Within HSE06, Si on Hf's site next to Y on Hf's site in monoclinic HfO2 (P21/c) (in its lowest form at each charge) (remark: not checked against measurements) is found to have a formation energy change ΔE_form at the VBM for defect charge -1 and a -1.5% hydrostatic change in cell volume of 197 meV, a formation energy change ΔE_form at the VBM for defect charge -1 and a +1.5% hydrostatic change in cell volume of -187 meV, an E_form(ε_biax = -2%) − E_form(ε_biax = 0), (001) plane, q = -1, E_F = E_V of -29 meV, an E_form(ε_biax = +2%) − E_form(ε_biax = 0), (001) plane, q = -1, E_F = E_V of -139 meV, a ΔE^f (q = -1, E_F = E_v, σ ∥ [100], ε = -1%) of 51 meV and a ΔE^f (q = -1, E_F = E_v, σ ∥ [100], ε = +1%) of -52 meV.
The hafnium–hafnium complex (HfAl–HfAl) in corundum (aluminium oxide) (lowest-energy structure taken separately for each charge) was studied in HSE06 (remark: the spin is unsure; the supercell may bias an open shell's anisotropy; not checked against measurements), where its change in defect formation energy at -1.5% volumetric strain under hydrostatic deformation, charge state 0 equals 572 meV, its change in defect formation energy at +1.5% volumetric strain under hydrostatic deformation, charge state 0 equals -552 meV, its change in defect formation energy at -2% biaxial strain in the (001) plane for charge state 0 equals 1090 meV, its change in defect formation energy at +2% biaxial strain in the (001) plane for charge state 0 equals -1048 meV, its change in defect formation energy at -1% strain under uniaxial stress along [100] for charge state 0, most favorable orientation equals 165 meV and its change in defect formation energy at +1% strain under uniaxial stress along [100] for charge state 0, most favorable orientation equals -232 meV.
Within HSE06, the lanthanum–boron complex (LaHf–BSi) in hafnon (hafnium orthosilicate) (lowest-energy structure taken separately for each charge) (remark: not checked against measurements) is found to have a change in defect formation energy at -1.5% volumetric strain under hydrostatic deformation, charge state 0 of 262 meV, a change in defect formation energy at +1.5% volumetric strain under hydrostatic deformation, charge state 0 of -272 meV, a change in defect formation energy at -2% biaxial strain in the (001) plane for charge state 0 of 296 meV, a change in defect formation energy at +2% biaxial strain in the (001) plane for charge state 0 of -403 meV, a change in defect formation energy at -1% strain under uniaxial stress along [100] for charge state 0, most favorable orientation of 72 meV and a change in defect formation energy at +1% strain under uniaxial stress along [100] for charge state 0, most favorable orientation of -85 meV.
Within HSE06, the sulfur–sulfur complex (SSi–SSi) in Si (silicon) (lowest-energy structure taken separately for each charge) is found to have a formation energy change ΔE_form at the VBM for defect charge +1 and a -1.5% hydrostatic change in cell volume of -5 meV, a formation energy change ΔE_form at the VBM for defect charge +1 and a +1.5% hydrostatic change in cell volume of 1 meV, a formation energy relative to the unstrained crystal at -2% biaxial strain in the (001) plane, most stable orientation, defect charge +1, Fermi energy at the valence band edge of 12 meV, a formation energy relative to the unstrained crystal at +2% biaxial strain in the (001) plane, most stable orientation, defect charge +1, Fermi energy at the valence band edge of 86 meV, a strain-induced shift in formation energy for the lowest-energy defect orientation, uniaxial stress along [110], -1% strain, q = +1, E_F = E_VBM of 11 meV and a strain-induced shift in formation energy for the lowest-energy defect orientation, uniaxial stress along [110], +1% strain, q = +1, E_F = E_VBM of -11 meV.